Relaxed structures from a DFT study of As on Mg's site in Mg3CdTe4 (P-43m)

They can include metastable forms and reference structures, such as a clean host or a free molecule. Learned potentials proposed many of the starting structures, and made any amorphous part.

A periodic cell (1 As, 6 Cd, 17 Mg and 24 Te atoms, net moment 1 μB), relaxed in DD-RSH-CAM:
48
Lattice="6.4584 -6.4584 6.4584 6.4584 -6.4584 -6.4584 6.4584 12.9167 0" pbc="T T T"
Te 8.18 -4.883 -4.908
Te 11.292 -1.6 -4.805
Te 8.138 1.656 -4.797
Te 11.314 4.829 -4.824
As 6.091 -3.591 -3.594
Mg 9.73 -6.464 -3.188
Mg 9.647 -0.045 -3.167
Mg 12.906 3.205 -3.226
Mg 9.69 6.426 -3.225
Te 1.688 -1.686 -1.678
Te 8.018 -1.728 -1.725
Te 14.562 4.802 -1.656
Te 11.285 -4.778 -1.634
Te 14.574 -1.65 -1.64
Te 4.855 1.642 -1.612
Te 11.28 1.621 -1.629
Te 8.093 4.795 -1.638
Te 11.227 7.99 -1.518
Cd 13.004 -6.37 -0.047
Mg 9.65 -3.162 -0.041
Mg 16.175 -3.223 0.006
Cd 6.546 -0.046 -0.046
Cd 12.934 -0.012 -0.008
Mg 9.7 3.221 0.001
Mg 16.156 3.206 -0.026
Mg 3.285 3.29 -0.017
Cd 6.491 6.458 0.002
Cd 6.545 -6.505 0.067
Mg 3.244 -3.199 0.053
Te 11.242 -7.994 1.523
Te 4.854 -1.611 1.649
Te 11.285 -1.635 1.625
Te 8.105 1.637 1.634
Te 14.59 1.62 1.63
Te 8.136 -4.8 1.652
Te 11.299 4.798 1.653
Te 8.116 8.095 1.656
Mg 6.47 -3.226 3.225
Mg 12.908 -3.233 3.217
Mg 9.71 0.013 3.213
Mg 6.467 3.239 3.208
Mg 12.935 3.187 3.219
Mg 9.71 6.447 3.235
Mg 9.714 -6.424 3.264
Te 4.855 -4.836 4.819
Te 8.117 -1.626 4.806
Te 11.298 1.629 4.831
Cd 12.957 6.401 6.404

A periodic cell (1 As, 6 Cd, 17 Mg and 24 Te atoms, charge -1), relaxed in DD-RSH-CAM:
48
Lattice="6.4584 -6.4584 6.4584 6.4584 -6.4584 -6.4584 6.4584 12.9167 0" pbc="T T T"
Te 8.014 -4.907 -4.88
Te 11.331 4.798 -4.852
Te 11.265 -1.578 -4.824
Te 8.095 1.67 -4.782
As 5.696 -3.805 -3.774
Mg 9.891 6.667 -3.378
Mg 9.619 -6.452 -3.163
Mg 12.916 3.233 -3.188
Mg 6.452 3.266 -3.185
Mg 9.605 -0.05 -3.141
Te 11.238 -4.755 -1.654
Te 7.988 -1.728 -1.739
Te 8.176 4.898 -1.744
Te 8.186 11.186 -1.72
Te 14.545 -1.651 -1.646
Te 11.242 1.644 -1.64
Te 14.645 4.69 -1.573
Te 4.836 1.693 -1.546
Te 11.239 7.932 -1.379
Cd 12.969 -6.345 -0.063
Mg 9.604 -3.121 -0.053
Cd 6.581 -0.047 -0.055
Mg 16.136 -3.224 0.028
Cd 12.855 -0.036 -0.038
Mg 9.667 3.286 -0.036
Cd 6.521 6.428 -0.044
Cd 6.634 -6.564 0.083
Mg 3.263 -3.202 0.077
Mg 3.181 3.263 0.063
Mg 9.866 -9.853 0.187
Te 11.193 -7.881 1.507
Te 11.256 -1.645 1.648
Te 14.465 1.599 1.611
Te 8.104 1.68 1.632
Te 8.124 -4.77 1.681
Te 4.817 -1.546 1.666
Te 11.282 4.805 1.66
Te 8.079 8.106 1.655
Mg 6.421 -3.197 3.217
Mg 9.687 0.026 3.215
Mg 6.424 3.249 3.193
Mg 12.888 3.186 3.23
Mg 9.678 6.458 3.218
Mg 9.726 -6.373 3.29
Te 8.091 -1.617 4.814
Te 11.32 8.043 4.794
Te 11.264 1.628 4.853
Cd 12.976 6.337 6.343

A periodic cell (1 As, 6 Cd, 17 Mg and 24 Te atoms, charge -2, net moment 1 μB), relaxed in DD-RSH-CAM:
48
Lattice="6.4584 -6.4584 6.4584 6.4584 -6.4584 -6.4584 6.4584 12.9167 0" pbc="T T T"
Te 11.265 -1.603 -4.853
Te 11.292 4.9 -4.866
Te 7.995 -4.68 -4.718
Mg 9.673 -6.38 -3.401
Mg 12.886 3.27 -3.272
Mg 9.857 6.717 -3.307
Mg 9.582 -0.04 -3.229
As 4.6 -3.851 -2.649
Te 7.983 -1.738 -1.809
Te 8.082 4.898 -1.779
Te 8.224 -8.153 -1.738
Te 11.281 -4.784 -1.73
Te 14.567 -1.578 -1.718
Te 11.21 1.682 -1.717
Te 4.861 1.657 -1.608
Te 11.009 7.2 -0.777
Mg 3.472 -3.185 -0.233
Mg 9.637 -3.139 -0.157
Cd 12.894 -6.435 -0.078
Cd 6.625 -0.035 -0.098
Cd 12.862 0.041 -0.105
Mg 9.697 3.365 -0.085
Mg 9.798 -9.67 -0.012
Mg 16.142 -3.153 -0.018
Cd 0.132 0.099 0.04
Mg 3.175 3.166 0.045
Cd 6.536 6.451 0.021
Cd 6.923 -6.757 0.306
Te 14.502 1.658 1.516
Te 11.354 -8.079 1.57
Te 14.538 -4.777 1.579
Te 4.894 -1.603 1.573
Te 11.261 -1.617 1.554
Te 8.146 1.711 1.581
Te 8.112 8.223 1.577
Te 8.273 -4.762 1.705
Te 11.344 4.692 1.76
Mg 9.719 6.536 3.116
Mg 9.839 -6.515 3.219
Mg 6.479 -3.213 3.19
Mg 12.876 -3.21 3.194
Mg 9.707 0.036 3.177
Mg 6.46 3.265 3.165
Mg 12.987 3.128 3.325
Te 8.103 -8.054 4.802
Te 4.872 -4.836 4.772
Te 8.141 -1.622 4.776
Te 11.267 1.608 4.875

A periodic cell (1 As, 6 Cd, 17 Mg and 24 Te atoms, charge -3), relaxed in DD-RSH-CAM with forces of up to 0.14 eV/Å left:
48
Lattice="6.4584 -6.4584 6.4584 6.4584 -6.4584 -6.4584 6.4584 12.9167 0" pbc="T T T"
Cd 6.523 -6.295 -6.375
Te 11.251 -1.614 -4.84
Te 11.228 4.949 -4.837
Te 8.038 -4.645 -4.736
Mg 9.697 -6.387 -3.45
Mg 12.875 3.326 -3.291
Mg 9.583 0.003 -3.24
Mg 9.801 6.814 -3.227
As 4.672 -4.044 -2.487
Te 8.258 -8.14 -1.767
Te 8.014 -1.705 -1.82
Te 14.57 -1.548 -1.751
Te 8.047 4.91 -1.78
Te 11.292 -4.802 -1.735
Te 11.189 1.742 -1.738
Te 4.891 1.655 -1.638
Te 10.988 7.016 -0.579
Mg 3.425 -3.249 -0.379
Mg 9.638 -3.145 -0.174
Cd 12.836 0.069 -0.158
Cd 6.622 -0.047 -0.088
Mg 9.741 3.472 -0.075
Mg 9.787 -9.66 -0.016
Cd 12.838 -6.498 -0.04
Mg 16.149 -3.121 -0.04
Mg 3.193 3.163 -0.004
Cd 6.524 6.446 0.049
Cd 6.943 -6.777 0.318
Te 14.526 -4.771 1.536
Te 4.869 -1.648 1.512
Te 11.254 -1.598 1.532
Te 14.478 1.646 1.456
Te 11.363 -8.157 1.634
Te 8.157 1.736 1.552
Te 8.082 8.244 1.571
Te 8.32 -4.766 1.712
Te 11.38 4.591 1.883
Mg 9.755 6.547 3.034
Mg 6.48 -3.218 3.144
Mg 9.838 -6.552 3.235
Mg 12.879 -3.195 3.161
Mg 9.706 0.063 3.166
Mg 6.473 3.259 3.166
Mg 13.107 3.086 3.39
Te 4.854 -4.806 4.743
Te 8.13 -1.611 4.754
Te 8.052 -7.961 4.858
Te 11.277 1.602 4.888

A periodic cell (1 As, 6 Cd, 17 Mg and 24 Te atoms, charge +3), relaxed in HSE06:
48
Lattice="6.4584 -6.4584 6.4584 6.4584 -6.4584 -6.4584 6.4584 12.9167 0" pbc="T T T"
Te 8.08 1.678 -4.768
Te 11.309 4.778 -4.772
Te 7.961 -4.746 -4.721
Mg 9.756 0.032 -3.354
Mg 9.631 6.419 -3.354
As 6.46 -3.233 -3.207
Mg 12.946 3.135 -3.229
Mg 9.715 -6.511 -3.101
Te 4.946 -4.745 -1.704
Te 7.973 -1.72 -1.706
Te 11.323 -4.868 -1.613
Te 14.58 -1.657 -1.637
Te 11.27 1.574 -1.643
Te 4.794 1.695 -1.609
Te 14.586 4.753 -1.605
Te 8.111 4.876 -1.649
Mg 9.686 3.225 -0.074
Cd 13.108 -6.394 -0.047
Mg 9.749 -3.341 0.037
Mg 16.153 -3.233 0.007
Mg 3.165 -3.126 0.037
Cd 19.202 -0.068 -0.048
Cd 12.945 -0.029 -0.031
Mg 16.122 3.083 0.002
Mg 3.26 3.369 -0.004
Cd 6.444 6.477 -0.031
Cd 6.571 -6.556 0.054
Cd 6.347 0.085 0.053
Te 8.116 -4.859 1.645
Te 4.796 -1.607 1.643
Te 11.242 -1.619 1.575
Te 8.126 1.603 1.569
Te 11.245 4.849 1.569
Te 8.133 8.073 1.579
Te 11.425 -8.176 1.738
Te 14.499 1.656 1.662
Te 4.883 4.795 1.657
Mg 6.458 -3.23 3.218
Mg 12.887 -3.141 3.225
Mg 9.713 0.019 3.205
Mg 6.532 3.187 3.226
Mg 12.842 3.262 3.223
Mg 9.666 6.437 3.211
Mg 9.661 -6.412 3.354
Te 4.819 -4.82 4.783
Te 8.105 -1.643 4.779
Te 11.262 1.643 4.823
Te 14.515 4.858 4.838

A periodic cell (1 As, 6 Cd, 17 Mg and 24 Te atoms, charge +2, atomic moments summing to 0.6 μB), relaxed in HSE06:
48
Lattice="6.4584 -6.4584 6.4584 6.4584 -6.4584 -6.4584 6.4584 12.9167 0" pbc="T T T"
Te 8.02 -4.798 -4.789
Te 11.32 -1.65 -4.817
Te 8.083 1.66 -4.791
Te 11.298 4.788 -4.792
Mg 9.73 0.016 -3.315
Mg 9.655 6.435 -3.313
As 6.452 -3.226 -3.229
Mg 12.939 3.16 -3.238
Mg 9.703 -6.488 -3.148
Te 4.892 -4.788 -1.667
Te 8.025 -1.672 -1.67
Te 8.109 4.852 -1.653
Te 11.309 -4.847 -1.634
Te 14.578 -1.652 -1.642
Te 11.279 1.59 -1.648
Te 4.795 1.677 -1.623
Te 14.576 4.773 -1.625
Mg 9.69 3.22 -0.057
Cd 6.543 -6.534 0.035
Cd 13.042 -6.409 -0.043
Mg 9.726 -3.304 0.013
Mg 3.187 -3.158 0.013
Mg 16.15 -3.237 0.002
Cd 19.253 -0.055 -0.041
Cd 12.94 -0.024 -0.028
Cd 6.371 0.063 0.033
Mg 16.129 3.132 -0.003
Mg 3.243 3.325 -0.004
Cd 6.454 6.469 -0.034
Te 8.102 -4.839 1.633
Te 4.8 -1.615 1.636
Te 11.258 -1.63 1.586
Te 8.114 1.61 1.584
Te 14.52 1.645 1.648
Te 11.259 4.836 1.585
Te 8.124 8.079 1.587
Te 11.347 -8.115 1.668
Mg 6.451 -3.226 3.218
Mg 12.896 -3.174 3.223
Mg 9.706 0.008 3.202
Mg 6.513 3.207 3.215
Mg 12.865 3.245 3.218
Mg 9.676 6.443 3.208
Mg 9.659 -6.421 3.306
Te 8.098 -1.638 4.787
Te 11.267 1.637 4.817
Te 14.525 4.843 4.823
Te 11.277 8.094 4.794

A periodic cell (1 As, 6 Cd, 17 Mg and 24 Te atoms, charge +1), relaxed in HSE06:
48
Lattice="6.4584 -6.4584 6.4584 6.4584 -6.4584 -6.4584 6.4584 12.9167 0" pbc="T T T"
Te 8.112 -4.865 -4.863
Te 11.311 -1.645 -4.826
Te 8.098 1.651 -4.813
Te 11.299 4.797 -4.813
Mg 9.716 0.006 -3.28
Mg 9.682 6.437 -3.275
Mg 9.717 -6.494 -3.192
As 6.484 -3.25 -3.248
Mg 12.926 3.187 -3.228
Te 4.852 -4.84 -1.631
Te 11.306 -4.844 -1.636
Te 8.091 -1.635 -1.635
Te 14.568 -1.649 -1.642
Te 4.828 1.648 -1.647
Te 11.276 1.612 -1.636
Te 8.108 4.833 -1.643
Te 14.578 4.78 -1.637
Cd 6.522 -6.507 0.01
Cd 13 -6.437 -0.029
Mg 9.715 -3.278 0.002
Mg 3.216 -3.21 0.006
Mg 16.158 -3.233 -0.008
Cd 6.417 0.024 0.015
Cd 12.929 -0.018 -0.024
Mg 9.686 3.222 -0.02
Mg 16.149 3.162 -0.008
Mg 3.262 3.269 -0.017
Cd 6.465 6.464 -0.019
Te 11.317 -8.095 1.615
Te 8.118 -4.848 1.633
Te 4.83 -1.649 1.632
Te 11.274 -1.638 1.604
Te 8.1 1.621 1.615
Te 14.544 1.625 1.633
Te 11.278 4.827 1.604
Te 8.112 8.082 1.618
Mg 6.476 -3.248 3.22
Mg 12.92 -3.196 3.216
Mg 9.697 -0.004 3.21
Mg 6.484 3.217 3.224
Mg 12.889 3.217 3.205
Mg 9.688 6.445 3.216
Mg 9.69 -6.465 3.262
Te 4.836 -4.836 4.801
Te 8.108 -1.649 4.8
Te 11.275 1.626 4.814
Te 14.55 4.799 4.803
Cd 12.87 6.402 6.418

A periodic cell (1 As, 6 Cd, 17 Mg and 24 Te atoms, atomic moments summing to 0.5 μB), relaxed in HSE06:
48
Lattice="6.4584 -6.4584 6.4584 6.4584 -6.4584 -6.4584 6.4584 12.9167 0" pbc="T T T"
Te 8.171 -4.882 -4.909
Te 11.293 -1.597 -4.806
Te 8.137 1.654 -4.797
Te 11.317 4.831 -4.826
As 6.094 -3.587 -3.592
Mg 9.727 -6.463 -3.189
Mg 9.645 -0.047 -3.164
Mg 12.908 3.205 -3.226
Mg 9.692 6.429 -3.226
Te 1.685 -1.684 -1.675
Te 8.009 -1.731 -1.727
Te 14.561 4.805 -1.651
Te 11.284 -4.781 -1.632
Te 14.573 -1.649 -1.637
Te 4.856 1.637 -1.606
Te 11.282 1.619 -1.629
Te 8.094 4.798 -1.637
Te 11.237 7.99 -1.52
Cd 13.003 -6.369 -0.046
Mg 9.649 -3.16 -0.042
Mg 16.176 -3.223 0.007
Cd 6.548 -0.048 -0.046
Cd 12.935 -0.011 -0.009
Mg 9.701 3.221 0.001
Mg 16.158 3.206 -0.024
Mg 3.284 3.29 -0.016
Cd 6.491 6.457 0
Cd 6.544 -6.505 0.067
Mg 3.246 -3.201 0.051
Te 11.249 -7.994 1.522
Te 8.135 -4.803 1.649
Te 4.855 -1.608 1.646
Te 11.288 -1.634 1.624
Te 8.101 1.636 1.632
Te 14.586 1.618 1.628
Te 11.301 4.801 1.652
Te 8.114 8.092 1.651
Mg 6.469 -3.226 3.224
Mg 12.907 -3.234 3.22
Mg 9.71 0.013 3.212
Mg 6.466 3.239 3.21
Mg 12.934 3.187 3.219
Mg 9.71 6.448 3.236
Mg 9.715 -6.426 3.263
Te 4.858 -4.838 4.822
Te 8.114 -1.623 4.808
Te 11.299 1.626 4.832
Cd 12.957 6.401 6.403

A periodic cell (1 As, 6 Cd, 17 Mg and 24 Te atoms, charge -1), relaxed in HSE06:
48
Lattice="6.4584 -6.4584 6.4584 6.4584 -6.4584 -6.4584 6.4584 12.9167 0" pbc="T T T"
Te 8.005 -4.908 -4.881
Te 11.333 4.8 -4.855
Te 11.268 -1.574 -4.824
Te 8.095 1.668 -4.782
As 5.694 -3.801 -3.771
Mg 9.894 6.671 -3.38
Mg 9.616 -6.453 -3.164
Mg 12.917 3.235 -3.188
Mg 6.451 3.266 -3.182
Mg 9.603 -0.052 -3.137
Te 11.238 -4.757 -1.652
Te 7.976 -1.732 -1.741
Te 8.177 4.903 -1.743
Te 8.184 11.186 -1.721
Te 14.544 -1.649 -1.644
Te 11.245 1.644 -1.641
Te 14.645 4.69 -1.567
Te 4.836 1.688 -1.542
Te 11.242 7.932 -1.379
Cd 12.969 -6.344 -0.062
Mg 9.602 -3.118 -0.054
Cd 6.583 -0.047 -0.055
Mg 16.137 -3.225 0.026
Cd 12.855 -0.036 -0.039
Mg 9.667 3.287 -0.037
Cd 6.522 6.429 -0.044
Cd 6.633 -6.565 0.082
Mg 3.263 -3.201 0.076
Mg 3.181 3.263 0.064
Mg 9.87 -9.856 0.192
Te 11.197 -7.879 1.508
Te 11.258 -1.644 1.647
Te 14.463 1.595 1.608
Te 8.104 1.678 1.631
Te 8.121 -4.772 1.677
Te 4.82 -1.544 1.663
Te 11.284 4.807 1.658
Te 8.078 8.105 1.654
Mg 6.421 -3.198 3.217
Mg 9.687 0.026 3.216
Mg 6.425 3.249 3.194
Mg 12.888 3.186 3.228
Mg 9.678 6.458 3.218
Mg 9.725 -6.373 3.289
Te 8.089 -1.616 4.816
Te 11.323 8.038 4.797
Te 11.268 1.625 4.854
Cd 12.979 6.333 6.34

A periodic cell (1 As, 6 Cd, 17 Mg and 24 Te atoms, charge -2, atomic moments summing to 0.5 μB), relaxed in HSE06:
48
Lattice="6.4584 -6.4584 6.4584 6.4584 -6.4584 -6.4584 6.4584 12.9167 0" pbc="T T T"
Te 11.265 -1.602 -4.854
Te 11.294 4.903 -4.869
Te 7.986 -4.676 -4.714
Mg 9.671 -6.379 -3.405
Mg 12.885 3.271 -3.273
Mg 9.857 6.719 -3.308
Mg 9.581 -0.042 -3.225
As 4.587 -3.847 -2.651
Te 7.972 -1.743 -1.815
Te 8.085 4.904 -1.776
Te 8.223 -8.151 -1.736
Te 11.279 -4.787 -1.729
Te 14.566 -1.574 -1.717
Te 11.214 1.68 -1.717
Te 4.864 1.651 -1.606
Te 11.012 7.198 -0.777
Mg 3.471 -3.184 -0.235
Mg 9.636 -3.135 -0.159
Cd 12.89 -6.436 -0.076
Cd 6.628 -0.036 -0.099
Cd 12.863 0.042 -0.104
Mg 9.696 3.364 -0.086
Mg 9.8 -9.667 -0.008
Mg 16.141 -3.153 -0.019
Cd 0.135 0.1 0.04
Mg 3.174 3.162 0.045
Cd 6.535 6.452 0.022
Cd 6.926 -6.756 0.306
Te 14.502 1.655 1.514
Te 11.365 -8.084 1.575
Te 14.538 -4.78 1.579
Te 4.897 -1.602 1.57
Te 11.264 -1.617 1.553
Te 8.144 1.71 1.581
Te 8.112 8.222 1.574
Te 8.273 -4.762 1.705
Te 11.345 4.693 1.757
Mg 9.72 6.538 3.117
Mg 9.841 -6.519 3.218
Mg 6.478 -3.213 3.191
Mg 12.879 -3.21 3.197
Mg 9.707 0.035 3.177
Mg 6.459 3.266 3.167
Mg 12.989 3.127 3.323
Te 8.101 -8.053 4.803
Te 4.875 -4.836 4.777
Te 8.139 -1.621 4.78
Te 11.269 1.607 4.874

A periodic cell (1 As, 6 Cd, 17 Mg and 24 Te atoms, charge -3), relaxed in HSE06 with forces of up to 0.16 eV/Å left:
48
Lattice="6.4584 -6.4584 6.4584 6.4584 -6.4584 -6.4584 6.4584 12.9167 0" pbc="T T T"
Cd 6.526 -6.295 -6.377
Te 11.25 -1.613 -4.842
Te 11.231 4.951 -4.84
Te 8.027 -4.643 -4.73
Mg 9.697 -6.386 -3.452
Mg 12.876 3.324 -3.293
Mg 9.581 0.001 -3.236
Mg 9.803 6.815 -3.227
As 4.67 -4.042 -2.489
Te 8.257 -8.138 -1.767
Te 8.001 -1.712 -1.826
Te 8.049 4.915 -1.776
Te 11.292 -4.803 -1.734
Te 14.569 -1.545 -1.747
Te 11.191 1.741 -1.738
Te 4.892 1.651 -1.635
Te 10.981 7.015 -0.575
Mg 3.426 -3.248 -0.382
Mg 9.636 -3.143 -0.176
Cd 12.837 0.072 -0.158
Cd 6.625 -0.049 -0.088
Mg 9.74 3.472 -0.074
Mg 9.788 -9.657 -0.013
Cd 12.835 -6.498 -0.039
Mg 16.15 -3.122 -0.04
Mg 3.19 3.16 -0.003
Cd 6.524 6.447 0.05
Cd 6.942 -6.77 0.312
Te 14.526 -4.774 1.535
Te 4.871 -1.647 1.51
Te 11.256 -1.597 1.529
Te 14.48 1.643 1.455
Te 11.375 -8.163 1.638
Te 8.154 1.735 1.55
Te 8.086 8.243 1.566
Te 8.322 -4.768 1.713
Te 11.383 4.594 1.881
Mg 9.755 6.547 3.035
Mg 6.48 -3.219 3.144
Mg 9.84 -6.556 3.234
Mg 12.88 -3.195 3.163
Mg 9.706 0.063 3.165
Mg 6.473 3.26 3.167
Mg 13.11 3.086 3.39
Te 4.854 -4.807 4.746
Te 8.127 -1.609 4.757
Te 8.051 -7.961 4.86
Te 11.28 1.601 4.887

A periodic cell (6 Cd, 18 Mg and 24 Te atoms), relaxed in DD-RSH-CAM:
48
Lattice="6.4584 -6.4584 6.4584 6.4584 -6.4584 -6.4584 6.4584 12.9167 0" pbc="T T T"
Te 8.107 -4.823 -4.822
Te 11.288 -1.628 -4.825
Te 8.086 1.629 -4.825
Te 11.267 4.825 -4.822
Mg 9.699 -6.449 -3.222
Mg 6.458 -3.248 -3.232
Mg 12.916 -3.229 -3.225
Mg 9.688 0.001 -3.243
Mg 6.458 3.229 -3.225
Mg 12.915 3.248 -3.232
Mg 9.675 6.451 -3.222
Te 8.131 -1.678 -1.656
Te 11.245 1.677 -1.654
Te 8.104 -8.094 -1.64
Te 11.311 -4.848 -1.626
Te 1.645 -1.635 -1.64
Te 14.523 -1.612 -1.627
Te 4.853 1.611 -1.626
Te 17.73 1.635 -1.638
Te 8.065 4.847 -1.627
Te 11.272 8.093 -1.638
Mg 9.687 -9.687 0
Cd 6.459 -6.459 -0.001
Cd 12.952 -6.538 -0.002
Mg 3.229 -3.229 0
Mg 9.722 -3.25 0.004
Mg 16.112 -3.209 0.004
Cd 6.494 -0.08 -0.003
Cd 0.001 -0.001 -0.001
Cd 12.883 0.077 -0.002
Mg 3.264 3.208 0.004
Mg 9.653 3.25 0.004
Cd 6.425 6.535 -0.002
Te 11.275 -8.111 1.65
Te 8.107 -4.823 1.637
Te 4.816 -1.653 1.65
Te 11.288 -1.628 1.634
Te 8.086 1.629 1.633
Te 14.558 1.654 1.65
Te 11.267 4.825 1.637
Te 8.099 8.112 1.65
Mg 9.699 -6.449 3.237
Mg 6.458 -3.248 3.227
Mg 9.688 0.001 3.215
Mg 12.915 3.248 3.227
Mg 9.675 6.451 3.237
Te 8.132 -1.678 4.802
Te 11.245 1.677 4.804

A periodic cell (1 As, 6 Cd, 17 Mg and 24 Te atoms, charge +3), relaxed in DD-RSH-CAM:
48
Lattice="6.4584 -6.4584 6.4584 6.4584 -6.4584 -6.4584 6.4584 12.9167 0" pbc="T T T"
Te 8.076 1.683 -4.772
Te 11.288 4.768 -4.78
Te 7.957 -4.756 -4.728
Mg 9.753 0.037 -3.371
Mg 9.615 6.409 -3.363
As 6.473 -3.252 -3.21
Mg 12.946 3.16 -3.23
Mg 9.717 -6.517 -3.085
Te 4.976 -4.751 -1.716
Te 7.975 -1.754 -1.72
Te 11.238 1.613 -1.673
Te 11.342 -4.875 -1.627
Te 14.558 -1.63 -1.633
Te 4.827 1.678 -1.592
Te 14.592 4.748 -1.595
Te 8.084 4.904 -1.646
Mg 9.655 3.243 -0.085
Cd 13.105 -6.417 -0.033
Mg 9.783 -3.36 0.037
Mg 16.123 -3.218 -0.002
Mg 3.172 -3.125 0.027
Cd 12.916 0.043 -0.048
Mg 16.126 3.072 -0.011
Mg 3.287 3.363 -0.017
Cd 6.418 6.549 -0.021
Cd 6.6 -6.58 0.124
Cd 6.352 0.048 0.12
Te 11.255 -1.62 1.562
Te 8.14 1.612 1.588
Te 11.223 4.833 1.582
Te 8.141 8.102 1.591
Te 8.156 -4.852 1.665
Te 4.78 -1.642 1.679
Te 14.507 1.67 1.662
Te 4.883 4.804 1.653
Te 11.43 -8.21 1.758
Mg 6.477 -3.245 3.224
Mg 12.89 -3.139 3.226
Mg 9.722 0.003 3.198
Mg 6.538 3.204 3.224
Mg 12.839 3.259 3.216
Mg 9.652 6.434 3.208
Mg 9.681 -6.405 3.373
Te 8.119 -1.658 4.777
Te 11.23 1.674 4.804
Te 14.528 4.841 4.816
Te 11.266 8.101 4.757
Cd 12.706 6.349 6.35

A periodic cell (1 As, 6 Cd, 17 Mg and 24 Te atoms, charge +2, atomic moments summing to 0.8 μB), relaxed in DD-RSH-CAM:
48
Lattice="6.4584 -6.4584 6.4584 6.4584 -6.4584 -6.4584 6.4584 12.9167 0" pbc="T T T"
Te 8.047 -4.801 -4.785
Te 8.099 1.681 -4.78
Te 11.278 4.778 -4.793
Mg 9.729 0.009 -3.325
Mg 9.635 6.422 -3.324
As 6.468 -3.243 -3.24
Mg 12.937 3.183 -3.236
Mg 9.713 -6.501 -3.136
Te 4.884 -4.782 -1.697
Te 8.027 -1.699 -1.675
Te 11.244 1.626 -1.674
Te 11.327 -4.86 -1.64
Te 14.547 -1.626 -1.645
Te 4.826 1.651 -1.616
Te 14.575 4.777 -1.618
Te 8.078 4.882 -1.644
Mg 9.658 3.239 -0.064
Cd 6.518 -6.517 0.037
Cd 13.066 -6.406 -0.017
Mg 9.751 -3.326 0.011
Mg 3.19 -3.161 0.005
Mg 16.127 -3.214 -0.018
Cd 19.277 -0.091 -0.028
Cd 12.908 0.046 -0.038
Mg 16.137 3.122 -0.023
Mg 3.27 3.314 -0.025
Cd 6.423 6.542 -0.016
Cd 6.374 0.019 0.097
Te 8.124 -4.846 1.635
Te 11.262 -1.631 1.576
Te 8.124 1.616 1.598
Te 14.528 1.663 1.646
Te 4.861 4.806 1.636
Te 11.242 4.83 1.585
Te 8.132 8.103 1.605
Te 11.358 -8.14 1.674
Te 4.786 -1.659 1.666
Mg 6.468 -3.252 3.227
Mg 12.893 -3.167 3.228
Mg 9.706 -0.007 3.197
Mg 6.512 3.21 3.214
Mg 12.861 3.249 3.207
Mg 9.671 6.44 3.212
Mg 9.678 -6.423 3.309
Te 8.109 -1.654 4.788
Te 11.236 1.665 4.794
Te 14.54 4.828 4.804
Te 11.291 8.073 4.795

A periodic cell (1 As, 6 Cd, 17 Mg and 24 Te atoms, charge +1), relaxed in DD-RSH-CAM with forces of up to 0.12 eV/Å left:
48
Lattice="6.4584 -6.4584 6.4584 6.4584 -6.4584 -6.4584 6.4584 12.9167 0" pbc="T T T"
Te 8.14 -4.842 -4.833
Te 11.307 -1.646 -4.828
Te 8.105 1.651 -4.808
Te 11.283 4.796 -4.814
Mg 9.72 0.005 -3.292
Mg 9.662 6.424 -3.276
Mg 9.734 -6.499 -3.19
As 6.483 -3.263 -3.248
Mg 12.927 3.207 -3.234
Te 4.83 -4.829 -1.657
Te 8.131 -1.691 -1.664
Te 11.244 1.651 -1.662
Te 11.328 -4.865 -1.642
Te 14.537 -1.621 -1.639
Te 4.862 1.612 -1.639
Te 14.577 4.793 -1.637
Te 8.073 4.855 -1.637
Cd 13.018 -6.47 -0.001
Mg 9.753 -3.305 0.006
Mg 3.214 -3.207 0.002
Mg 16.125 -3.215 -0.014
Cd 6.465 -0.055 0.011
Cd 12.894 0.059 -0.02
Mg 3.297 3.248 -0.028
Mg 9.654 3.239 -0.025
Mg 16.148 3.157 -0.023
Cd 12.939 6.417 0.009
Cd 6.427 6.534 -0.012
Cd 6.443 12.873 0.005
Te 11.308 -8.126 1.632
Te 8.127 -4.856 1.626
Te 4.831 -1.673 1.638
Te 11.281 -1.637 1.603
Te 8.1 1.612 1.61
Te 14.554 1.647 1.644
Te 11.259 4.817 1.61
Te 8.117 8.101 1.627
Mg 6.48 -3.269 3.218
Mg 12.918 -3.204 3.22
Mg 9.697 -0.009 3.197
Mg 6.488 3.216 3.219
Mg 12.894 3.236 3.207
Mg 9.678 6.438 3.218
Mg 9.701 -6.455 3.268
Te 8.127 -1.675 4.796
Te 11.244 1.663 4.791
Te 14.56 4.81 4.804
Te 11.301 8.064 4.806

A periodic cell (1 As, 6 Cd, 17 Mg and 24 Te atoms, atomic moments summing to 0.5 μB), relaxed in DD-RSH-CAM with forces of up to 0.14 eV/Å left:
48
Lattice="6.4584 -6.4584 6.4584 6.4584 -6.4584 -6.4584 6.4584 12.9167 0" pbc="T T T"
Te 8.195 -4.88 -4.905
Te 11.299 -1.603 -4.812
Te 8.155 1.668 -4.781
Te 11.297 4.827 -4.826
As 6.105 -3.601 -3.592
Mg 9.743 -6.459 -3.186
Mg 9.653 -0.053 -3.177
Mg 12.906 3.222 -3.233
Mg 9.678 6.418 -3.222
Te 1.687 -1.677 -1.675
Te 8.049 -1.746 -1.721
Te 11.246 1.66 -1.655
Te 14.57 4.802 -1.663
Te 11.326 -4.811 -1.624
Te 14.541 -1.621 -1.632
Te 4.881 1.618 -1.616
Te 8.061 4.823 -1.63
Te 11.231 7.986 -1.529
Cd 13.052 -6.404 0.005
Mg 3.245 -3.205 0.042
Mg 9.688 -3.185 -0.046
Mg 16.145 -3.201 -0.002
Cd 6.538 -0.104 -0.02
Cd 12.893 0.068 -0.013
Mg 9.666 3.238 -0.004
Mg 16.156 3.201 -0.035
Mg 3.317 3.267 -0.023
Cd 6.442 6.529 -0.005
Cd 6.495 12.871 -0.035
Cd 6.541 -6.528 0.078
Te 11.244 -8.024 1.533
Te 8.152 -4.81 1.644
Te 11.295 -1.631 1.618
Te 8.1 1.628 1.628
Te 14.592 1.635 1.637
Te 4.845 -1.644 1.666
Te 11.279 4.791 1.655
Te 8.116 8.108 1.658
Mg 6.482 -3.248 3.224
Mg 12.909 -3.229 3.219
Mg 9.71 0.007 3.199
Mg 6.471 3.235 3.208
Mg 12.936 3.205 3.215
Mg 9.696 6.441 3.237
Mg 9.726 -6.425 3.265
Te 4.852 -4.842 4.811
Te 8.139 -1.648 4.804
Te 11.262 1.667 4.803
